First-principles data

compound & system & theory & remark & result \\
\hline
gas-phase abstraction reaction of GeCl4 with GeH3 to give GeCl3 and GeH3Cl & - & r2SCAN-D4//ωB97X-D3(BJ) & the same calculation in ωB97M-V missed its lab check on activation energies & Δ‡H at 298 K (doublet PES, referenced to separated reactants) 7.3 kJ mol⁻¹ \\
bimolecular gas-phase exchange TaH3F2 + SiH4 → TaH4F + SiH3F & - & PBE0-D3(BJ)//ωB97X-D3(BJ) & not checked against measurements; the saddle lies below the separated products & singlet TS enthalpy relative to isolated reactants (T = 298 K) 89.5 kJ mol⁻¹ \\
bimolecular gas-phase exchange GeH2(CH3)2 + Al(CH3)3 → GeH(CH3)3 + AlH(CH3)2 & - & ωB97M-V//ωB97X-D3(BJ) & not checked against measurements & singlet TS enthalpy relative to isolated reactants (T = 298 K) 94.1 kJ mol⁻¹ \\
Al(CH3CH(CH3)O)(CH3)Cl(g) + HCl(g) → Al(CH3CH(CH3)O)Cl2(g) + CH4(g) & - & PW6B95-D3(BJ)//ωB97X-D3(BJ) & the same calculation in ωB97M-V missed its lab check on activation energies & singlet TS enthalpy relative to isolated reactants (T = 298 K) 13.1 kJ mol⁻¹ \\
gas-phase protolysis Cu(iPr-amd) + HN(CH3)2 → Cu(N(CH3)2) + HiPr-amd & HiPr-amd: N,N'-diisopropylacetamidine, iPr-amd: N,N'-diisopropylacetamidinate & PW6B95-D3(BJ)//ωB97X-D3(BJ) & the same calculation in ωB97M-V missed its lab check on activation energies; the saddle lies below the separated products & singlet TS enthalpy relative to isolated reactants (T = 298 K) -75.2 kJ mol⁻¹ \\
gas-phase protolysis Pt(MeCp)(CH3)2(NH2) + NH3 → Pt(MeCp)(CH3)(NH2)2 + CH4 & - & PW6B95-D3(BJ)//ωB97X-D3(BJ) & the same calculation in ωB97M-V missed its lab check on activation energies & singlet TS enthalpy relative to isolated reactants (T = 298 K) 180.8 kJ mol⁻¹ \\
homogeneous gas-phase protolytic reaction between SiHCl3 and PH3 producing PH2SiCl3 and H2 & - & PW6B95-D3(BJ)//ωB97X-D3(BJ) & the same calculation in ωB97M-V missed its lab check on activation energies & singlet TS enthalpy relative to isolated reactants (T = 298 K) 222.6 kJ mol⁻¹ \\
the gas-phase oxygen transfer RuCl4 + N2O → RuOCl4 + N2 & - & ωB97M-V//ωB97X-D3(BJ) & this method missed its lab check on activation energies; a ground state's spin is unsure; spin-contaminated; a far lower saddle may exist & singlet TS enthalpy relative to isolated reactants (T = 298 K) 174.8 kJ mol⁻¹ \\
homogeneous gas-phase protolytic reaction between SiH2Cl2 and CH3CH2OH producing SiHCl2OCH2CH3 and H2 & - & ωB97M-V//ωB97X-D3(BJ) & this method missed its lab check on activation energies & singlet TS enthalpy relative to isolated reactants (T = 298 K) 103.0 kJ mol⁻¹ \\
bimolecular gas-phase exchange GaH(CH3)2 + SiH4 → GaH2(CH3) + SiH3CH3 & - & PW6B95-D3(BJ)//ωB97X-D3(BJ) & not checked against measurements & singlet TS enthalpy relative to isolated reactants (T = 298 K) 107.1 kJ mol⁻¹ \\
gas-phase ligand exchange AlF3 + Si(CH3)3(N(CH3)2) → Al(N(CH3)2)F2 + SiF(CH3)3 & - & PW6B95-D3(BJ)//ωB97X-D3(BJ) & not checked against measurements; the saddle lies below the separated products & singlet TS enthalpy relative to isolated reactants (T = 298 K) -60.0 kJ mol⁻¹ \\
the gas-phase protolysis TaH3Cp2 + HCOOH → TaH2(HCOO)Cp2 + H2 & - & PW6B95-D3(BJ)//ωB97X-D3(BJ) & the same calculation in ωB97M-V missed its lab check on activation energies & singlet TS enthalpy relative to isolated reactants (T = 298 K) 77.7 kJ mol⁻¹ \\
the gas-phase protolysis Ti(CH3)Cl3 + N2H4 → Ti(NH2NH)(CH3)Cl2 + HCl & - & PBE0-D3(BJ)//ωB97X-D3(BJ) & the same calculation in ωB97M-V missed its lab check on activation energies; the saddle lies below the separated products & singlet TS enthalpy relative to isolated reactants (T = 298 K) -8.2 kJ mol⁻¹ \\
gas-phase oxidative addition Pt(CH3)2(cod) + GeH4 → PtH(GeH3)(CH3)2(cod) & cod: 1,5-cyclooctadiene & r2SCAN-D4//ωB97X-D3(BJ) & the same calculation in ωB97M-V missed its lab check on activation energies & singlet TS enthalpy relative to isolated reactants (T = 298 K) 58.1 kJ mol⁻¹ \\
gas-phase abstraction Rh(EtCp)(cod) + CH3 → Rh(cyclo[CH2CH2CHCHCH2CHCHCH])(EtCp) + CH4 & cod: 1,5-cyclooctadiene & PBE0-D3(BJ)//ωB97X-D3(BJ) & the same calculation in ωB97M-V missed its lab check on activation energies & Δ‡H at 298 K (doublet PES, referenced to separated reactants) 17.3 kJ mol⁻¹ \\
the gas-phase protolysis ZrCl3I + HI → ZrCl2I2 + HCl & - & PBE0-D3(BJ)//ωB97X-D3(BJ) & the same calculation in ωB97M-V missed its lab check on activation energies & singlet TS enthalpy relative to isolated reactants (T = 298 K) 20.3 kJ mol⁻¹ \\
gas-phase oxidative addition WCp2 + PH3 → WH(PH2)Cp2 & - & r2SCAN-D4//ωB97X-D3(BJ) & the same calculation in ωB97M-V missed its lab check on activation energies; strong spin-orbit coupling is left out & transition-state enthalpy relative to the separated reactants at 298 K for the triplet pathway 80.1 kJ mol⁻¹ \\
gas-phase oxidative addition IrCp(CO) + HBr → IrHCpBr(CO) & - & PW6B95-D3(BJ)//ωB97X-D3(BJ) & the same calculation in ωB97M-V missed its lab check on activation energies; strong spin-orbit coupling is left out & transition-state enthalpy relative to the separated reactants at 298 K for the triplet pathway -30.5 kJ mol⁻¹ \\
homogeneous gas-phase protolytic reaction between W(CH3O)Br4 and CH3OH producing W(CH3O)2Br3 and HBr & - & ωB97M-V//ωB97X-D3(BJ) & this method missed its lab check on activation energies; strong spin-orbit coupling is left out & Δ‡H at 298 K (doublet PES, referenced to separated reactants) -21.2 kJ mol⁻¹ \\
the gas-phase ligand exchange SiBr4 + Ga(CH3)3 → SiBr3CH3 + Ga(CH3)2Br & - & PBE0-D3(BJ)//ωB97X-D3(BJ) & not checked against measurements & singlet TS enthalpy relative to isolated reactants (T = 298 K) 93.2 kJ mol⁻¹ \\
O-transfer channel of the gas-phase Mo(CH2CHCHCH2)2 + N2O reaction leading to MoO(CH2CHCHCH2)2 + N2 & - & r2SCAN-D4//ωB97X-D3(BJ) & the same calculation in ωB97M-V missed its lab check on activation energies; a far lower saddle may exist & transition-state enthalpy relative to the separated reactants at 298 K for the triplet pathway -49.3 kJ mol⁻¹ \\
gas-phase abstraction Rh(EtCp)(cod) + OH → Rh(cyclo[C(CHCH3)CHCHCHCH])(cod) + H2O & cod: 1,5-cyclooctadiene & r2SCAN-D4//ωB97X-D3(BJ) & the same calculation in ωB97M-V missed its lab check on activation energies & Δ‡H at 298 K (doublet PES, referenced to separated reactants) -63.6 kJ mol⁻¹ \\
gas-phase oxidative addition Rh(hfac)(CO)2 + CH3OH → RhH(CH3O)(hfac)(CO)2 & hfac: hexafluoroacetylacetonate & ωB97M-V//ωB97X-D3(BJ) & this method missed its lab check on activation energies & singlet TS enthalpy relative to isolated reactants (T = 298 K) 173.4 kJ mol⁻¹ \\
bimolecular gas-phase exchange GeH4 + AlI3 → GeH3I + AlHI2 & - & PBE0-D3(BJ)//ωB97X-D3(BJ) & not checked against measurements & singlet TS enthalpy relative to isolated reactants (T = 298 K) 70.5 kJ mol⁻¹ \\
gas-phase abstraction reaction of WF6 with GeH3 to give WF5 and GeH3F & - & CCSD(T)//ωB97X-D3(BJ) & the same calculation in ωB97M-V missed its lab check on activation energies; strong spin-orbit coupling is left out; its basis overbinds saddles with such heavy atoms, so the barrier is probably too low & Δ‡H at 298 K (doublet PES, referenced to separated reactants) 22.2 kJ mol⁻¹ \\
the gas-phase ligand exchange VOCl3 + SiH3N(CH3)2 → VO(N(CH3)2)Cl2 + SiH3Cl & - & PW6B95-D3(BJ)//ωB97X-D3(BJ) & not checked against measurements & singlet TS enthalpy relative to isolated reactants (T = 298 K) 15.2 kJ mol⁻¹ \\
the gas-phase protolysis GeH4 + CH3C(O)OH → GeH3OC(CH3)(O) + H2 & - & ωB97M-V//ωB97X-D3(BJ) & this method missed its lab check on activation energies & singlet TS enthalpy relative to isolated reactants (T = 298 K) 149.4 kJ mol⁻¹ \\
O-transfer channel of the gas-phase RhH(PF3)3 + N2O reaction leading to RhH(O)(PF3)3 + N2 & - & PBE0-D3(BJ)//ωB97X-D3(BJ) & the same calculation in ωB97M-V missed its lab check on activation energies; a far lower saddle may exist & singlet TS enthalpy relative to isolated reactants (T = 298 K) 190.6 kJ mol⁻¹ \\
gas-phase protolysis Ni(CH2CHCH2)Cp + HN(CH3)2 → Ni(N(CH3)2)Cp + CH3CHCH2 & - & r2SCAN-D4//ωB97X-D3(BJ) & the same calculation in ωB97M-V missed its lab check on activation energies & transition-state enthalpy relative to the separated reactants at 298 K for the triplet pathway 93.2 kJ mol⁻¹ \\
gas-phase protolysis Mo((CH3)3CN)2(N(CH3)2)2 + CH3OH → Mo((CH3)3CN)2(N(CH3)2)(CH3O) + HN(CH3)2 & - & PBE0-D3(BJ)//ωB97X-D3(BJ) & the same calculation in ωB97M-V missed its lab check on activation energies & singlet TS enthalpy relative to isolated reactants (T = 298 K) 0.6 kJ mol⁻¹ \\
gas-phase reaction Hf(CH3)2Cp2 + HOSiH2OSiH2OH → Hf(OSiH2OSiH2OH)(CH3)Cp2 + CH4 & path: direct proton transfer from the second OH; second reactant: a molecular model of a pair of neighbouring silanols; surface modeled: silica & r2SCAN-D4//ωB97X-D3(BJ) & not checked against measurements & singlet TS enthalpy relative to isolated reactants (T = 298 K) -0.6 kJ mol⁻¹ \\
gas-phase reaction Rh[MeC(NMe)2](CO)2 + NH2 → Rh(CH3NC(CH3)NCH2)(CO)2 + NH3 & Me-amd: N,N'-dimethylacetamidinate & PW6B95-D3(BJ)//ωB97X-D3(BJ) & the same calculation in ωB97M-V missed its lab check on activation energies & Δ‡H at 298 K (doublet PES, referenced to separated reactants) -22.5 kJ mol⁻¹ \\